Simulation summary

Q: What does DFT-HSE06 give for C$_{24}$H$_{38}$Br$_2$NiO$_2$P$_2$ [P-1]?
A: The calculated minimum direct band gap is 3.65 eV and the calculated E$_{gap}$ with SO coupling is 3.57 eV.

Q: What does DFT-r2SCAN give for the Sr-Pd-In-Sn compound Sr$_3$PdIn$_3$Sn$_2$ [P-62m]?
A: The Fermi-level DOS including spin-orbit effects is 0.39 per eV per atom.

Q: What does r2SCAN+rVV10 give for the lanthanum yttrium phosphide La$_2$YP$_2$ [P4/mbm]?
A: The small-sphere absorption in water over the 400–700 nm range is 11 μm²/μm³ and the small-sphere absorption in water over the 700–1350 nm range is 11 μm²/μm³.

Q: What does DFT-r2SCAN give for the Ta-Nb-V compound Ta$_4$Nb$_3$V [P4/mmm]?
A: The ρλ figure of merit along the worst transport axis is 12.7 ×10⁻¹⁶ Ω m².

Task: estimate the DFT-r2SCAN result for 119Sn Mössbauer spectroscopy of Ba-La-Sn compound Ba$_2$La$_3$Sn$_4$ [P2$_1$/c].
Answer: mean IS (vs. CaSnO$_3$ or SnO$_2$) 1.94 mm/s

Q: What does DFT-r2SCAN give for the Y-Zn-Al compound Y$_2$Zn$_2$Al [Cmmm]?
A: The small-sphere absorption in water over the 400–700 nm range is 19 μm²/μm³ and the small-sphere absorption in water over the 700–1350 nm range is 7.2 μm²/μm³.

Task: estimate the DFT-r2SCAN result for the Sr-Pd-Au compound Sr$_2$Pd$_2$Au [Immm].
Answer: partial DOS of Sr 4d states at E$_F$ per eV and Sr atom 0.26, partial DOS of Pd 4d states at E$_F$ per eV and Pd atom 0.12 and partial DOS of Au 5d states at E$_F$ per eV and Au atom 0.065

Task: estimate the DFT-r2SCAN result for the Mo-Al compound Mo$_4$Al [I4/m].
Answer: minimum Mo–Mo interatomic distance 2.64 Å and nearest-neighbour Mo–Al distance 2.77 Å

Task: estimate the r2SCAN+rVV10 result for WMoTeSe2S [P3m1].
Answer: ε″ (interband, 3 eV) 15 and ε″ (interband, 5 eV) 14

Task: estimate the r2SCAN+rVV10 result for NaAg3Cl4 [I-42m].
Answer: electron DOS effective mass 0.33 m0, N$_c$ at 300 K 4.7e+18 per cm³, energy separation between the two lowest conduction bands 1.80 eV, hole eff. mass 1.7 m0, density-of-states mass m$_d$* for holes 1.6 m0 and valence band effective density of states N$_v$ at 300 K 5.2e+19 per cm³

Task: estimate the DFT-r2SCAN result for the Mg-Zr-Pd compound Mg$_3$ZrPd$_{12}$ [P4/mmm].
Answer: Drude plasma frequency 4.05 eV, √⟨v_F²⟩ 3.45 ×10⁵ m/s, interconnect figure of merit ρλ 13.5 ×10⁻¹⁶ Ω m², smallest principal plasma frequency 3.08 eV, largest principal value of ω$_p$ 4.46 eV and ρλ along the most favorable axis 11.2 ×10⁻¹⁶ Ω m²

Q: What does r2SCAN+rVV10 give for C24H20N4 [I-42m]?
A: The energy above the convex hull is 202 meV per atom, the cohesive energy is 5.20 eV atom⁻¹ and the mass density is 1.38 g/cm3.

Q: What does DFT-r2SCAN give for 193Ir Mössbauer spectroscopy of Zr$_2$CrNiIr$_2$Al$_2$ [P-4m2]?
A: The site-averaged isomer shift δ$_{IS}$ (rel. to Ir metal) is 0.88 mm/s.

Q: What does DFT-HSE06 give for UTl2Li2Se4 [No. 12]?
A: The calculated minimum direct band gap is 2.49 eV.

Task: estimate the DFT-r2SCAN result for VBe12 [I4/mmm].
Answer: number of interstitial electrons per formula unit 13.26

Task: estimate the DFT-r2SCAN result for the Rh-Ir-Zn compound RhIrZn$_2$ [Fm-3m].
Answer: volume per atom 13.4 Å³ per atom

Q: What does DFT-r2SCAN give for the calcium copper scandium selenide CaCuScSe$_3$ [P2$_1$/m]?
A: The effective electron mass in the b direction is 0.35 m0, the electron effective mass along a direction 2° from [100] is 0.46 m0 and the electron mass 2° off the ab-plane normal is 11 m0.

Q: What does r2SCAN+rVV10 give for C16H12N2O4PbS [P-1]?
A: The electron DOS effective mass is 8.4 m0, the N$_c$ at 300 K is 6.1e+20 per cm³, the energy separation between the two lowest conduction bands is 0.01 eV, the hole eff. mass is 11 m0, the density-of-states mass m$_d$* for holes is 11 m0 and the valence band effective density of states N$_v$ at 300 K is 8.9e+20 per cm³.

Q: What does r2SCAN+rVV10 give for C$_4$H$_4$KN$_3$O$_5$ [P2$_1$/c]?
A: The energy separation between the two highest valence bands is 0.00 eV.

Q: What does DFT-r2SCAN give for Hf6NS [R-3]?
A: The B$_0$ is 138 GPa.

Q: What does DFT-r2SCAN give for SnTe$_3$O$_8$ [Ia-3]?
A: The G-modulus is 38.3 GPa, the tensile modulus is 82.8 GPa, the transverse contraction ratio is 0.08, the mass density is 5.86 g/cm3, the bulk modulus is 32.9 GPa and the universal anisotropy index A^U is 0.28.
Experimentally, SnTe3O8 (Ia-3) has a density of 6.02 g/cm³ (cubic, calculated from lattice parameter, X-ray density).

Task: estimate the DFT-r2SCAN result for the yttrium platinum silicide YPtSi$_2$ [Immm].
Answer: partial DOS of Y 4d states at E$_F$ per eV and Y atom 0.33, partial DOS of Pt 5d states at E$_F$ per eV and Pt atom 0.10 and partial DOS of Si 3p states at E$_F$ per eV and Si atom 0.15

Q: What does DFT-r2SCAN give for the Mg-Pt-Zn compound Mg$_6$Pt$_5$Zn [P2/m]?
A: The Fermi-level DOS including spin-orbit effects is 0.27 per eV per atom and the cohesive energy including spin-orbit coupling is 3.88 eV atom⁻¹.

Task: estimate the r2SCAN+U result for the bismuth nickel hafnium oxide Bi$_2$NiHfO$_6$ [P2$_1$/c].
Answer: rate of change of the band gap with pressure 8.5 meV/GPa, calculated band gap volume deformation potential -1.36 eV, calculated volume deformation potential of the minimum direct band gap -1.36 eV, d ln M/d ln V -0.01 and bulk modulus 160 GPa

Q: What does DFT-r2SCAN give for the iron selenide Fe$_3$Se$_8$ [R-3]?
A: The partial DOS of Fe 3d states at E$_F$ per eV and Fe atom is 0.66 and the partial DOS of Se 4p states at E$_F$ per eV and Se atom is 0.22.

Task: estimate the r2SCAN+U shifted to the HSE06 gap result for the magnesium nickel oxide Mg$_2$NiO$_3$ [P-3m1].
Answer: zero-frequency electronic refractive index 1.82, ε$_∞$ 3.33, real part of the complex refractive index at 589 nm 1.85, optical anisotropy Δn in the long-wavelength limit 0.001, refractive-index anisotropy at 589 nm 0.001 and Abbe value 45

Task: estimate the DFT-r2SCAN result for Ba8PdAgAu2 [P2/m].
Answer: G-modulus 7.1 GPa, tensile modulus 18.6 GPa, transverse contraction ratio 0.31, mass density 4.84 g/cm3, bulk modulus 16.0 GPa and universal anisotropy index A^U 0.27

Task: estimate the DFT-r2SCAN result for Sc2CrRh5B2 [P4/mbm].
Answer: L* value 77, CIELAB a* (+ red, − green) 2, b* 5 and CIE 1976 a,b chroma 5

Task: estimate the r2SCAN+rVV10 result for the silver technetium chloride Ag$_3$TcCl$_8$ [C222].
Answer: mean net atomic charge of Ag from Bader analysis 0.72 e, mean net atomic charge of Tc from Bader analysis 1.72 e and mean net atomic charge of Cl from Bader analysis -0.48 e

Q: What does DFT-r2SCAN give for the scandium manganese antimonide ScMnSb$_2$ [P4/nmm]?
A: The heat of formation is -0.56 eV atom⁻¹.

Q: What does DFT-r2SCAN give for the Ba-Pd-Cu compound Ba$_4$PdCu$_3$ [Pmm2]?
A: The Drude plasma frequency is 3.04 eV, the √⟨v_F²⟩ is 3.83 ×10⁵ m/s, the interconnect figure of merit ρλ is 22.7 ×10⁻¹⁶ Ω m², the smallest principal plasma frequency is 2.13 eV, the largest principal value of ω$_p$ is 3.67 eV and the ρλ along the most favorable axis is 17.2 ×10⁻¹⁶ Ω m².

Task: estimate the DFT-HSE06 result for the cesium lead palladium bromide CsPb$_2$PdBr$_8$ [P-1].
Answer: calculated band gap 1.36 eV